Calculated properties

m-HfO2, C–Sr complex (C_O–Sr_Hf)
functional: DFT-r2SCAN
remark: the host may rearrange around C_O–Sr_Hf(+1)
(+/2+) double donor level above the valence band: 2.46 eV
(-/+) transition level above the valence band: 2.47 eV